First-principles data

Q: What does PBE+D3(BJ) give for a neutral Sn vacancy in NbSnS4 (space group P2/m) (24-atom cell)?
A: The average outward breathing displacement of the defect's nearest neighbours is -0.020 Å and the maximum change in position of a host atom is 0.280 Å.

Q: What does r²SCAN give for a neutral Pd vacancy in PtPdSi (space group I4̄m2) (24-atom cell)?
A: The average outward breathing displacement of the defect's nearest neighbours is -0.098 Å and the maximum change in position of a host atom is 0.099 Å.

Q: What does PBE give for a neutral Al vacancy in ordered Ga₁.₅Al₀.₅O₃ (space group R3) (40-atom cell)?
A: The average outward breathing displacement of the defect's nearest neighbours is 0.200 Å and the maximum change in position of a host atom is 0.256 Å.

Task: estimate the PBE result for a neutral Al vacancy (site 2 of 2) in ScGaAlN₃ (space group P3m1) (36-atom cell) (remark: doubtful: a reported test of magnetic order or of stability may not show what is said of it).
Answer: average outward breathing displacement of the defect's nearest neighbours 1.307 Å and maximum change in position of a host atom 1.637 Å

Task: estimate the PBE result for a neutral N vacancy (next to 3 Ta and 3 W) in TaWMoN₃ (space group P3m1) (24-atom cell).
Answer: average outward breathing displacement of the defect's nearest neighbours -0.013 Å and maximum change in position of a host atom 0.062 Å

Task: estimate the PBEsol result for a neutral Pd vacancy in K₂PdCl₄ (space group P4/mmm) (under +0.75% of biaxial strain in the (001) plane, 28-atom cell).
Answer: average outward breathing displacement of the defect's nearest neighbours 0.182 Å and maximum change in position of a host atom 0.191 Å

Q: What does r²SCAN give for a neutral Zr vacancy (next to 6 N) in HfZr₂CN₂ (space group P3m1) (24-atom cell)?
A: The average outward breathing displacement of the defect's nearest neighbours is 0.115 Å and the maximum change in position of a host atom is 0.117 Å.

Task: estimate the PBE result for a neutral O vacancy (4-fold site) in ordered Hf₀.₇₅Ti₀.₂₅O₂ (space group Fmm2) (24-atom cell) (remark: doubtful: the result may have an error that comes from the set-up or the analysis).
Answer: average outward breathing displacement of the defect's nearest neighbours -0.140 Å

Q: What does PBE give for a neutral Al vacancy (next to 6 Al and 6 Ni) in TiNi₂Al₃ (space group P3̄m1) (24-atom cell)?
A: The average outward breathing displacement of the defect's nearest neighbours is -0.014 Å and the maximum change in position of a host atom is 0.064 Å.

Q: What does rev-vdW-DF2 give for a neutral Bi vacancy (site 2 of 2) in GeBi₄Te₇ (space group P3̄m1) (36-atom cell)?
A: The average outward breathing displacement of the defect's nearest neighbours is -0.107 Å and the maximum change in position of a host atom is 0.167 Å.

Q: What does PBEsol give for a neutral O vacancy (site 5 of 9) in La₅YO₉ (space group Cm) (30-atom cell)?
A: The average outward breathing displacement of the defect's nearest neighbours is 0.056 Å and the maximum change in position of a host atom is 0.111 Å.

Q: What does PBEsol give for a neutral Ni vacancy (site 2 of 2) in δ-NbNi₃ (32-atom cell)?
A: The average outward breathing displacement of the defect's nearest neighbours is -0.022 Å and the maximum change in position of a host atom is 0.091 Å.

Task: estimate the PBEsol result for a neutral Zr-on-Hf antisite (4-fold site) in Hf2ZrTiO8 (space group I-4) (24-atom cell).
Answer: average outward breathing displacement of the defect's nearest neighbours 0.015 Å and maximum change in position of a host atom 0.016 Å

Q: What does PBE+D3(BJ) give for a neutral Te vacancy in Sb₂Se₂Te (space group R3̄m) (35-atom cell)?
A: The average outward breathing displacement of the defect's nearest neighbours is -0.191 Å and the maximum change in position of a host atom is 0.311 Å.

Q: What does PBE+D3(BJ) give for a neutral S-on-Se antisite in Mo2S3Se (space group Pmn21) (24-atom cell)?
A: The average outward breathing displacement of the defect's nearest neighbours is -0.023 Å and the maximum change in position of a host atom is 0.024 Å.

Task: estimate the PBEsol result for a neutral Rb-on-Au antisite in RbAuSe (space group Cmcm) (under +1.5% of biaxial strain in the (001) plane, 24-atom cell).
Answer: average outward breathing displacement of the defect's nearest neighbours 0.636 Å and maximum change in position of a host atom 0.636 Å